Formula, Case, Functional, Remark, Result
Ni(cyclo[CCHCHCHCH])(NO)* → Ni(NO)* + cyclo[CCHCHCHCH]* on Al-terminated NiAl(100), -, harmonic transition-state theory on r2SCAN+rVV10//rev-vdW-DF2, "the same calculation in rev-vdW-DF2 missed its lab check on barriers; an adsorbate's ring lies on the surface, and has nearly left its metal; a lower path, on which other bonds change too, may exist", log10 of the forward rate constant in s⁻¹ (200 °C) 3.0; log10 of the forward rate constant in s⁻¹ (300 °C) 4.7; log10 of the forward rate constant in s⁻¹ (400 °C) 5.9
SiF₂I(ads) → SiF₂(ads) + I(ads) on Si-terminated Mo₅Si₃(110), -, harmonic transition-state theory on rev-vdW-DF2, this method missed its lab check on barriers, "log10 of the forward rate constant in s⁻¹ (200 °C) 9.9; log10 of the forward rate constant in s⁻¹ (300 °C) 10.4; log10 of the forward rate constant in s⁻¹ (400 °C) 10.7; log10 of the backward rate constant in s⁻¹ (300 °C, per site at unit coverages) 1.2"
the reaction AlHI2* → AlHI* + I* on Al-terminated Ni2Al3(10-11), -, harmonic transition-state theory on RPBE//rev-vdW-DF2, -, "log10 of the forward rate constant in s⁻¹ (200 °C) 10.5; log10 of the forward rate constant in s⁻¹ (300 °C) 10.8; log10 of the forward rate constant in s⁻¹ (400 °C) 11.0; log10 of the backward rate constant in s⁻¹ (300 °C, per site at unit coverages) 7.1; log10 of the reaction probability per collision from the gas (300 °C) 0.0"
the reaction CH3I* → CH3* + I* on Al-terminated D023-ZrAl3(110), -, harmonic transition-state theory on r2SCAN+rVV10//rev-vdW-DF2, the same calculation in rev-vdW-DF2 missed its lab check on barriers, "log10 of the forward rate constant in s⁻¹ (200 °C) 7.0; log10 of the forward rate constant in s⁻¹ (300 °C) 7.9; log10 of the forward rate constant in s⁻¹ (400 °C) 8.6; log10 of the backward rate constant in s⁻¹ (300 °C, per site at unit coverages) -9.4; log10 of the reaction probability per collision from the gas (300 °C) -2.7"
reaction MoHCp2* → MoH(Cp)* + (Cp)* on Mo/N-terminated β-Mo2N(001), -, harmonic transition-state theory on optB88-vdW//rev-vdW-DF2, "the same calculation in rev-vdW-DF2 missed its lab check on barriers; an adsorbate's ring lies on the surface, and has nearly left its metal; no saddle, as the path falls straight to the products", log10 of the forward rate constant in s⁻¹ (200 °C) 13.0; log10 of the forward rate constant in s⁻¹ (300 °C) 13.0; log10 of the forward rate constant in s⁻¹ (400 °C) 13.0
elementary reaction AlCpCl2* → AlCpCl* + Cl* at the Al/Co-terminated (110) face of CoAl, -, harmonic transition-state theory on RPBE//rev-vdW-DF2, "an adsorbate's ring lies on the surface, and has nearly left its metal", "log10 of the forward rate constant in s⁻¹ (200 °C) 11.3; log10 of the forward rate constant in s⁻¹ (300 °C) 11.6; log10 of the forward rate constant in s⁻¹ (400 °C) 11.7; log10 of the backward rate constant in s⁻¹ (300 °C, per site at unit coverages) 10.1"
reaction Ti(N(CH3)2)2Cl2* + H* → Ti(N(CH3)2)2Cl* + HCl* on Si-terminated C54-TiSi2(111) precovered with 13.9 H per nm², periodic surface cell of 1.36 square nanometres, harmonic transition-state theory on RPBE//rev-vdW-DF2, "the surface itself rearranges; the barrier may be too high, as the path starts above the reactants' lowest state; the layer rearranges into a higher form than its reference, and a lower one may exist; may include a further rebuilding of the surface; may be too fast, as any rise to the separated fragments isn't counted", "log10 of the forward rate constant in s⁻¹ (200 °C, per site at unit coverages) -11.8; log10 of the forward rate constant in s⁻¹ (300 °C, per site at unit coverages) -7.4; log10 of the forward rate constant in s⁻¹ (400 °C, per site at unit coverages) -4.3"
the reaction H2* + Br* → HBr* + H* on Mo/Si-terminated tetragonal MoSi2(110), -, harmonic transition-state theory on rev-vdW-DF2, this method missed its lab check on barriers, "log10 of the forward rate constant in s⁻¹ (200 °C, per site at unit coverages) -1.6; log10 of the forward rate constant in s⁻¹ (300 °C, per site at unit coverages) 0.8; log10 of the forward rate constant in s⁻¹ (400 °C, per site at unit coverages) 2.5; log10 of the backward rate constant in s⁻¹ (300 °C, per site at unit coverages) 12.0"